Computed values

At the RPBE at r2SCAN's lattice level, Si_Ga in β-Ga₂O₃ in C2/m, #12 (q = +1, 4-coordinate Ga site, point group Cs) shows an average Si–O bond length over 4 bonds to the defect Si of 1.658 Å.

At the r²SCAN level, the (Si_Ga + Si_Ga) complex in InGaZnO₄ (indium gallium zinc oxide) in P2/m, #10 (Ga/Zn row ordering, q = +2, point group Ci, close to C2h) shows an average Si–O distance over 4 neighbors for the second of the defect's two Si atoms of 1.652 Å, a ⟨d(Si–O)⟩ over 4 O neighbors of one of the defect's two Si atoms of 1.652 Å and a net integrated spin magnetization of 0 μ_B.